Simulation summary

| crystal | symmetry | theory | remark | result |
|---|---|---|---|---|
| monoclinic GaAl2Se3 | C2/m | HSE06+D3 | - | calculated smallest direct gap 2.683 eV |
| TiRu2Ni | I-4m2 | SevenNet-0 (machine-learned potential) | - | bulk modulus 216 GPa |
| HfZrCo4 | P-3m1 | HISS | doubtful: the cell isn't fully relaxed | volume 14.8 Å³ per atom |
| cubic Sr2LuFeO6 | Fm-3m | hybrid DFT (HSE06) | - | Poisson's ratio (Hill average) 0.278; longitudinal speed of sound in a polycrystal 6.316 km/s; transverse speed of sound in a polycrystal 3.505 km/s; elastic Debye temperature 498.2 K |